Computed values

| crystal | space group | system | functional | remark | result |
|---|---|---|---|---|---|
| HP2-SiS2 | P21/c | (100) surface, ending in 2 S over Si | DFT-r2SCAN | - | occupied surface-state energy relative to the VBM 0.43 eV; scalar surface stress ½ Tr f (positive if tensile) 0.0 N/m |
| (011)-oriented CuIrSiS4 surface | Imma | top layer half a plane of Ir, then Cu | DFT-r2SCAN | - | occupied surface-state energy relative to the VBM 0.24 eV; empty surface state depth below E_C 0.95 eV; scalar surface stress ½ Tr f (positive if tensile) -0.4 N/m |
| (101)-oriented zirconium orthogermanate surface | I4_1/amd | top layer Zr, then 2 O | DFT-r2SCAN | - | occupied surface-state energy relative to the VBM 0.73 eV; empty surface state depth below E_C 0.18 eV; scalar surface stress ½ Tr f (positive if tensile) -0.6 N/m |
| (001)-oriented K2Cu3(SeO3)4 surface | P-1 | top layer Se, then 2 O | DFT-r2SCAN | - | occupied surface-state energy relative to the VBM 0.15 eV; scalar surface stress ½ Tr f (positive if tensile) -0.1 N/m |
| (010)-oriented scandium orthotantalate surface | Pnc2 | top layer O, then O and ScTa | DFT-r2SCAN | - | occupied surface-state energy relative to the VBM 0.28 eV; empty surface state depth below E_C 0.14 eV; scalar surface stress ½ Tr f (positive if tensile) -3.0 N/m |
| (100)-oriented Ga2TeSe4 surface | I4/m | top layer 2 Se, then Ga2Te | r2SCAN+rVV10 | - | occupied surface-state energy relative to the VBM 0.11 eV; empty surface state depth below E_C 0.15 eV; scalar surface stress ½ Tr f (positive if tensile) 0.2 N/m |
| LiCoF4 | P21/c | (001) surface, ending in F over F and LiCo | r2SCAN+U | - | occupied surface-state energy relative to the VBM 0.51 eV; scalar surface stress ½ Tr f (positive if tensile) 0.5 N/m |
| (100)-oriented Ba2As2S5 surface | Pca2_1 | top layer S (out of AsS), then As (out of AsS), S, S, Ba2S, As2S, S, Ba2S, S, S, AsS, AsS, S, S, Ba2S, S, As2S, Ba2S, S, S, AsS, AsS and S | r2SCAN+rVV10 | - | occupied surface-state energy relative to the VBM 0.24 eV; scalar surface stress ½ Tr f (positive if tensile) 0.0 N/m |
| (102)-oriented tantalum(V) oxide surface | Pmma | top layer half a plane of TaO, then O | DFT-r2SCAN | - | occupied surface-state energy relative to the VBM 0.97 eV; empty surface state depth below E_C 0.55 eV; scalar surface stress ½ Tr f (positive if tensile) 4.0 N/m |
| (010)-oriented cadmium diphosphate surface | P-1 | top layer half a plane of O, then O | DFT-r2SCAN | - | occupied surface-state energy relative to the VBM 0.32 eV; scalar surface stress ½ Tr f (positive if tensile) 1.2 N/m |
| Cu2Fe2Ge4O13 | P21/m | (001) surface, ending in 2 O over Ge | r2SCAN+U | - | occupied surface-state energy relative to the VBM 0.38 eV; empty surface state depth below E_C 0.39 eV; scalar surface stress ½ Tr f (positive if tensile) -2.1 N/m |
| Na3BS3 | C2/c | (10-1) surface, ending in Na over S | DFT-r2SCAN | - | occupied surface-state energy relative to the VBM 0.19 eV; scalar surface stress ½ Tr f (positive if tensile) 0.2 N/m |
| (11-22)-oriented aluminium selenite surface | P6_3/m | top layer O (out of SeO), then 2 O (out of 3 O), SeO, 2 Al (out of Al2SeO), SeO (out of Al2SeO), O (out of 3 O), Se (out of SeO) and 3 O | DFT-r2SCAN | - | occupied surface-state energy relative to the VBM 0.44 eV; scalar surface stress ½ Tr f (positive if tensile) 0.5 N/m |
| (010)-oriented nickel(II) molybdate surface | Cmcm | top layer 2 O, then Mo | r2SCAN+U | - | occupied surface-state energy relative to the VBM 0.49 eV; scalar surface stress ½ Tr f (positive if tensile) 1.1 N/m |
| (10-11)-oriented ilmenite-type CuVO3 surface | R-3 | top layer O, then Cu | DFT-r2SCAN | - | occupied surface-state energy relative to the VBM 0.12 eV; scalar surface stress ½ Tr f (positive if tensile) -0.2 N/m |
| BaCrF5 | P212121 | (010) surface, ending in half a plane of F over BaCrF, F, half a plane of F and F | r2SCAN+U | - | occupied surface-state energy relative to the VBM 0.70 eV; empty surface state depth below E_C 0.73 eV; scalar surface stress ½ Tr f (positive if tensile) 0.5 N/m |
| (10-12)-oriented Ba3Cr2WO9 surface | P6_3/mmc | top layer Ba (out of BaO2), then half a plane of Ba, 2 O (out of BaO2), Cr, 2 O, O, Ba, Cr2W2O8, Ba, O, 2 O, Cr and BaO2 | r2SCAN+U | - | occupied surface-state energy relative to the VBM 0.19 eV; empty surface state depth below E_C 0.62 eV; scalar surface stress ½ Tr f (positive if tensile) 0.0 N/m |
| (010)-oriented olivine Mn2GeS4 surface | - | top layer half a plane of Mn, then S | DFT-r2SCAN | - | occupied surface-state energy relative to the VBM 0.17 eV; empty surface state depth below E_C 0.26 eV; scalar surface stress ½ Tr f (positive if tensile) -0.2 N/m |
| (10-1)-oriented Cs2H2SiP4O14 surface | P-1 | top layer H (out of HP), then O, Cs, O, P (out of HP) and O | DFT-r2SCAN | - | occupied surface-state energy relative to the VBM 0.11 eV; scalar surface stress ½ Tr f (positive if tensile) 0.3 N/m |
| (201)-oriented brannerite-type zinc metavanadate surface | C2/m | top layer O, then O | DFT-r2SCAN | - | occupied surface-state energy relative to the VBM 0.15 eV; scalar surface stress ½ Tr f (positive if tensile) 0.8 N/m |
| (110)-oriented Ca2Mn3O8 surface | C2/m | top layer O, then O and Ca | r2SCAN+U | - | occupied surface-state energy relative to the VBM 0.43 eV; empty surface state depth below E_C 0.24 eV; scalar surface stress ½ Tr f (positive if tensile) 1.2 N/m |
| C3H6MnN4O4 | Pca21 | (010) surface, ending in N over N and N | r2SCAN+rVV10 | - | occupied surface-state energy relative to the VBM 0.19 eV; scalar surface stress ½ Tr f (positive if tensile) 0.3 N/m |
| (103)-oriented matlockite-type calcium chlorofluoride surface | - | top layer CaCl, then F | DFT-r2SCAN | - | occupied surface-state energy relative to the VBM 0.66 eV; empty surface state depth below E_C 0.31 eV; scalar surface stress ½ Tr f (positive if tensile) 0.5 N/m |
| (11-1)-oriented potassium neodymium double tungstate surface | C2/m | top layer O, then O, O and WO2 | DFT-r2SCAN | 4f levels left out | occupied surface-state energy relative to the VBM 0.27 eV; scalar surface stress ½ Tr f (positive if tensile) 1.0 N/m |